Computed values

A two-dimensional structure of Cl1 P1 Zn2 was studied in GGA-PBE (remark: doubtful), where its conduction band minimum below the vacuum level equals 3.7 eV.
Within HSE06@PBE, a two-dimensional structure of S4 Sn1 Zr1 (+2.4% uniaxial strain in its plane, at right angles to a shortest lattice vector, other dimensions held) is found to have a conduction band minimum below the vacuum level of 6.1 eV.
A two-dimensional structure of Pt1 S4 Sn1 (+3.6% biaxial strain in its plane) was studied in HSE06@PBE, where its conduction band minimum below the vacuum level equals 4.6 eV.
Within GGA-PBEsol, a two-dimensional structure of Br1 N1 Zr1 is found to have a conduction band minimum below the vacuum level of 4.7 eV.
Within PBE0@PBE, a two-dimensional structure of ordered SnS1.5Se0.5 (remark: doubtful) is found to have a conduction band minimum below the vacuum level of 4.6 eV.
A two-dimensional structure of ordered W0.5Mo0.5O3 (-1.2% uniaxial strain along a shortest lattice vector) was studied in GGA-PBE (remark: doubtful), where its conduction band minimum below the vacuum level equals 6.8 eV.
A two-dimensional structure of S2 Ti1 was studied in GGA-PBE, where its conduction band minimum below the vacuum level equals 5.7 eV.
A sheet of CdCoBr4 (+1% biaxial strain in its plane) was studied in GGA-PBE, where its conduction band minimum below the vacuum level equals 5.7 eV.